DFT results

Calculations on the reaction NH3(g) → NH2* + H* (dissociative adsorption) at the two atoms of one dimer (bare Ge and bare Ge) on clean Ge(001)-(2×1) surface (2.56 nm² cell) with r²SCAN+rVV10 yield a N–Ge distance for the bond formed in the reaction, in the product of 1.85 Å and a H–Ge distance for the bond formed in the reaction, in the product of 1.54 Å.